Na3Li2SbO5 in Cm
functional: PBEsol+D3
remark: doubtful: it includes the strain energy of another functional's geometry
energy of mixing ΔE_mix (reference states: Li5SbO5 and Na5SbO5, both in space group C2/m): 35.86 meV per atom